According to ωB97M-V/SMD//B3LYP-D4, the second transition state in the aqueous cleavage of the Si-C bond of Si(OH)3-CH=CH2 (a cluster model of a low-k film, as made or after a plasma) by HF2⁻ (3 further explicit waters, etchant at 1 mol/L, associative path; at this point: Si-C breaks and H transfer) has a WBI(Si–C_leaving) of 0.37, an IAO charge on the central Si atom of 1.88 e and a leaving-carbon IAO charge of -0.63 e.
At the ωB97M-V/SMD//B3LYP-D4 level, the second intermediate in the aqueous cleavage of the Si-C bond of Si(OH)F2-CH2SiH3 (a cluster model of SiC or SiCO) by HF2⁻ (3 further explicit waters, etchant at 1 mol/L, associative path; at this point: adduct) shows a WBI(Si–C_leaving) of 0.76, an IAO charge on the central Si atom of 1.94 e and a leaving-carbon IAO charge of -1.14 e.
According to ωB97M-V/SMD//B3LYP-D4, the intermediate in the aqueous cleavage of the Si-C bond of Si(OH)2F-CH3 (a cluster model of a low-k organosilicate) by OH⁻ (3 further explicit waters, etchant at 1 mol/L, associative path; at this point: adduct) has a WBI(Si–C_leaving) of 0.75, an IAO charge on the central Si atom of 1.82 e and a leaving-carbon IAO charge of -0.93 e.
According to ωB97M-V/SMD//B3LYP-D4, the intermediate in the aqueous cleavage of the Si-C bond of Si(OSiH3)3-CH3 (a cluster model of a low-k organosilicate) by water (3 further explicit waters, in pure water, associative path; at this point: adduct) (remark: a structure keeps a stray imaginary mode) has a WBI(Si–C_leaving) of 0.78, an IAO charge on the central Si atom of 1.77 e and a leaving-carbon IAO charge of -0.92 e.